Compound  Space group  System  Method  Result
orthorhombic LuVO3  Pnma  (001) slab, t_film = 5.1 Å  DFT-PBEsol  work function φ 3.36 eV
ScTlGeCl6  -  thin (11-20)-oriented layer, thickness ≈ 10 Å, indices referred to the ordered cell  DFT-r2SCAN  IP 6.94 eV